Task: estimate the ωB97M-V//ωB97X-D3(BJ) result for the gas-phase ion-pair formation e⁻ + GaMe3(PH3) → GaMe2(PH3)⁺ + CH3⁻ + e⁻ (remark: not checked against measurements).
Answer: thermochemical threshold energy at 0 K 8.39 eV

Q: What does r²SCAN-D4//ωB97X-D3(BJ) give for the gas-phase dissociative electron attachment e⁻ + WCl5(SMe) → WCl5 + SMe⁻ (remark: not checked against measurements)?
A: The thermochemical threshold energy at 0 K is -0.08 eV.

Q: What does r²SCAN-D4//ωB97X-D3(BJ) give for dissociative electron attachment to gas-phase InF(NH2) yielding F⁻ and In(NH2) (remark: not checked against measurements)?
A: The thermochemical threshold energy at 0 K is 0.05 eV.

Task: estimate the r²SCAN-D4//ωB97X-D3(BJ) result for the fragmentation of an isolated TiCl(NH2)3 molecule into TiCl(NH2)2⁻ and NH2 upon electron attachment (remark: not checked against measurements; a ground state's spin is unsure).
Answer: thermochemical threshold energy at 0 K 3.21 eV

Q: What does ωB97M-V//ωB97X-D3(BJ) give for the gas-phase dissociative electron attachment e⁻ + InMe2(OSiMe3) → InMe(OSiMe3) + CH3⁻ (remark: not checked against measurements)?
A: The thermochemical threshold energy at 0 K is 2.64 eV.

Task: estimate the r²SCAN-D4//ωB97X-D3(BJ) result for the gas-phase ion-pair formation e⁻ + GaMe2(nBu) → GaMe(nBu)⁺ + CH3⁻ + e⁻ (remark: not checked against measurements).
Answer: thermochemical threshold energy at 0 K 8.72 eV

Q: What does r²SCAN-D4//ωB97X-D3(BJ) give for the fragmentation of an isolated Mo(C2H4)(CO)5 molecule into Mo(C2H4)(CO)4⁻ and CO upon electron attachment (remark: not checked against measurements)?
A: The thermochemical threshold energy at 0 K is -0.20 eV.

Q: What does PBE0-D3(BJ)//ωB97X-D3(BJ) give for the gas-phase ion-pair formation e⁻ + dmbd → CH3C(CH2)C(CH2)2⁺ + H⁻ + e⁻ (parent molecule: 2,3-dimethyl-1,3-butadiene) (remark: not checked against measurements)?
A: The thermochemical threshold energy at 0 K is 10.94 eV.

Task: estimate the r²SCAN-D4//ωB97X-D3(BJ) result for the gas-phase dissociative ionization e⁻ + Al(EtCp)Me2 → AlMe2 + EtCp⁺ + 2 e⁻ (remark: not checked against measurements; a ground state's spin is unsure).
Answer: thermochemical threshold energy at 0 K 10.93 eV

Task: estimate the B2GP-PLYP-D3(BJ)//ωB97X-D3(BJ) result for the gas-phase dissociative ionization e⁻ + BH3(SMe2) → BH2(SMe2)⁺ + H + 2 e⁻ (remark: not checked against measurements).
Answer: thermochemical threshold energy at 0 K 9.72 eV

Task: estimate the PBE0-D3(BJ)//ωB97X-D3(BJ) result for the gas-phase electron-impact dissociative ionization Cu(allyl) + e⁻ → Cu⁺ + allyl + 2e⁻ (remark: not checked against measurements).
Answer: thermochemical threshold energy at 0 K 9.66 eV

Task: estimate the ωB97M-V//ωB97X-D3(BJ) result for the gas-phase ion-pair formation e⁻ + MoBr3 → MoBr2⁺ + Br⁻ + e⁻ (remark: not checked against measurements).
Answer: thermochemical threshold energy at 0 K 8.50 eV

Q: What does ωB97M-V//ωB97X-D3(BJ) give for the fragmentation of an isolated RhH(CO)3 molecule into RhH(CO)2⁻ and CO upon electron attachment (remark: not checked against measurements)?
A: The thermochemical threshold energy at 0 K is 0.32 eV.

Task: estimate the ωB97M-V//ωB97X-D3(BJ) result for the polar dissociation of an isolated ZrS2 molecule to ZrS⁺ and S⁻ by electron impact (remark: not checked against measurements).
Answer: thermochemical threshold energy at 0 K 9.71 eV

Task: estimate the B2GP-PLYP-D3(BJ)//ωB97X-D3(BJ) result for the gas-phase dissociative ionization e⁻ + ScMe3 → ScMe2 + CH3⁺ + 2 e⁻ (remark: not checked against measurements).
Answer: thermochemical threshold energy at 0 K 12.64 eV

Q: What does B2GP-PLYP-D3(BJ)//ωB97X-D3(BJ) give for the gas-phase dissociative ionization e⁻ + GaMe(nPr) → GaMe⁺ + nPr + 2 e⁻ (remark: not checked against measurements)?
A: The thermochemical threshold energy at 0 K is 8.99 eV.

Task: estimate the r²SCAN-D4//ωB97X-D3(BJ) result for the gas-phase ion-pair formation e⁻ + dmap → (CH3)2NCH2CHCH3⁺ (rearranged) + O⁻ + e⁻ (parent molecule: 1-dimethylamino-2-propoxyl radical) (remark: not checked against measurements).
Answer: thermochemical threshold energy at 0 K 7.68 eV

Task: estimate the ωB97M-V//ωB97X-D3(BJ) result for the gas-phase dissociative ionization e⁻ + GaMe(Me-amd) → GaMe⁺ + Me-amd + 2 e⁻ (Me-amd: N,N'-dimethylacetamidinato) (remark: not checked against measurements).
Answer: thermochemical threshold energy at 0 K 10.00 eV

Q: What does r²SCAN-D4//ωB97X-D3(BJ) give for the gas-phase dissociative electron attachment e⁻ + InH2(OH2) → InH(OH2) + H⁻ (remark: not checked against measurements)?
A: The thermochemical threshold energy at 0 K is 0.96 eV.

Q: What does PBE0-D3(BJ)//ωB97X-D3(BJ) give for the gas-phase dissociative electron attachment e⁻ + CF3COMe → CF3CO + CH3⁻ (parent molecule: 1,1,1-trifluoroacetone) (remark: not checked against measurements)?
A: The thermochemical threshold energy at 0 K is 3.83 eV.

Task: estimate the PBE0-D3(BJ)//ωB97X-D3(BJ) result for the gas-phase dissociative electron attachment e⁻ + Ru(allyl)Cl(CO)2 → Ru(allyl)(CO)2⁻ + Cl (remark: not checked against measurements).
Answer: thermochemical threshold energy at 0 K 1.36 eV

Q: What does r²SCAN-D4//ωB97X-D3(BJ) give for the gas-phase dissociative electron attachment e⁻ + In(dmae) → In + dmae⁻ (dmae: 2-dimethylaminoethoxo) (remark: not checked against measurements)?
A: The thermochemical threshold energy at 0 K is 2.04 eV.

Q: What does r²SCAN-D4//ωB97X-D3(BJ) give for the fragmentation of an isolated FeBr(CO)2 molecule into FeBr(CO)⁻ and CO upon electron attachment (remark: not checked against measurements; a ground state's spin is unsure)?
A: The thermochemical threshold energy at 0 K is -0.42 eV.

Task: estimate the ωB97M-V//ωB97X-D3(BJ) result for the gas-phase dissociative electron attachment e⁻ + Mo(O)HCl → MoHCl⁻ + O (remark: not checked against measurements).
Answer: thermochemical threshold energy at 0 K 4.77 eV